DFT results

crystal; system; theory; remark; result
amorphous Si₃N₄ with NH₂ and NH surface densities of 4.3 and 4.3 nm⁻², respectively; Xe atom (no bond to the surface) of reacted XeF2 (split into Xe (with no bond to the surface) and 2 × F (on Si)), at a coverage of 0.86/nm²; r²SCAN ΔSCF on r²SCAN+rVV10 geometries; "its lab check passed, but had no case like this; one small patch, and a learned potential made the glass; the surface is metastable, as it has a lower form; other products may be lower"; Xe 3d5/2 core-level binding energy (CLBE, from the surface's pre-adsorption vacuum level, aligned to one measured peak) 675.10 eV
bare Co(0001); Xe atom (no bond to the surface) of reacted XeF2 (split into Xe (with no bond to the surface) and 2 × F (on Co)), coverage 1.19 per nm²; PBEsol ΔSCF on r²SCAN+rVV10 geometries; "its lab check passed, but had no case like this; other products may be lower"; Xe 3d5/2 XPS peak position on a Fermi-referenced binding-energy scale calibrated with one measured line 669.90 eV
a-Al₂O₃ with F coverage of 7.2 nm⁻²; Xe atom (no bond to the surface) of reacted XeF2 (split into Xe (with no bond to the surface) and 2 × F (on Al)), at a coverage of 0.90/nm²; HSE06 ΔSCF on r²SCAN+rVV10 geometries; "its lab check passed, but had no case like this; one small patch, and a learned potential made the glass; the surface is metastable, as it has a lower form; other products may be lower"; Xe 3d5/2 core-level binding energy (CLBE, from the surface's pre-adsorption vacuum level, aligned to one measured peak) 675.87 eV
amorphous HfO2 with 6.7 OH per nm²; Xe atom (no bond to the surface) of reacted XeF2 (split into Xe (with no bond to the surface) and 2 × F (on Hf)), coverage 0.84 per nm²; r²SCAN ΔSCF on r²SCAN+rVV10 geometries; "its lab check passed, but had no case like this; one small patch, and a learned potential made the glass; other products may be lower"; Xe 3d5/2 core-level binding energy (CLBE, from the surface's pre-adsorption vacuum level, aligned to one measured peak) 674.63 eV